Calculated properties

3R-CuLaO2, Gd-for-La substitution (GdLa), sublattice concentration 1/13 by r2SCAN (remark: doubtful: it includes the strain energy of another functional's geometry) → ΔE_sub 0.1 eV
Ag2KRb3Sb2 (Pm), Na-for-K substitution (NaK), sublattice concentration 1/4 by PBEsol → ΔE_sub 0.3 eV
zinc-blende AlP (F-43m), Ir substituting for Al, 1 in 27 by PBEsol (remark: doubtful) → ΔE_sub 2.2 eV
half-Heusler GePtTi (F-43m), Mg-for-Ge substitution (MgGe), sublattice concentration 1/8 by SCAN+rVV10 (remark: doubtful: it includes the strain energy of another functional's geometry) → ΔE_sub 2.1 eV
rhombohedral As2Te3, Pb-for-As substitution (PbAs), sublattice concentration 1/14 by HSE06+D3(BJ) (remark: doubtful: it includes the strain energy of another functional's geometry) → ΔE_sub -0.3 eV
AsRhS (Pca21), Ru-for-Rh substitution (RuRh), sublattice concentration 1/8 by PBEsol → ΔE_sub 1.1 eV
Al3MnSi2Y3 (P-62m), Sc-for-Y substitution (ScY), sublattice concentration 1/9 by MACE-MPA-0 (machine-learned potential) (remark: not the ground state) → ΔE_sub 0.1 eV
FeCo2Ga (Fm-3m), Ti substituting for Ga, 1 in 8 by r2SCAN (remark: doubtful) → ΔE_sub -0.4 eV
F6GaIn2Na (Fm-3m), Pb-for-Ga substitution (PbGa), sublattice concentration 1/4 by r2SCAN+rVV10 → ΔE_sub 2.8 eV
AlCo2Si2 (P-3m1), Cd-for-Al substitution (CdAl), sublattice concentration 1/9 by r2SCAN+rVV10+SOC → ΔE_sub 2.6 eV
Au2Nb3 (I4/mmm), Bi-for-Nb substitution (BiNb) (next to 5 Au and 9 Nb), sublattice concentration 1/15 by r2SCAN → ΔE_sub 1.6 eV
orthorhombic CuO2Sr, In-for-Sr substitution (InSr), sublattice concentration 1/8 by MACE-MPA-0 (machine-learned potential) → ΔE_sub 3.7 eV
C6MoSi4W (P3m1), Bi-for-Si substitution (BiSi) (site 1 of 4), sublattice concentration 1/16 by r2SCAN+SOC (remark: doubtful: it includes the strain energy of another functional's geometry) → ΔE_sub 5.2 eV
CaGe2Pd4 (P42/mnm), Au-for-Pd substitution (AuPd), sublattice concentration 1/16 by r2SCAN+rVV10 → ΔE_sub 0.6 eV
AuCaSr2 (Cmcm), Na-for-Ca substitution (NaCa), sublattice concentration 1/6 by LAK (remark: doubtful: it includes the strain energy of another functional's geometry) → ΔE_sub 0.3 eV
AsGe2La4 (I-42d), Ga-for-Ge substitution (GaGe), sublattice concentration 1/8 by PBEsol → ΔE_sub 0.9 eV